DFT results

trigonal AlGaN2 [P3m1, trigonal], +3% [0001] uniaxial strain by DFT (r2SCAN) -> calculated band gap 3.08 eV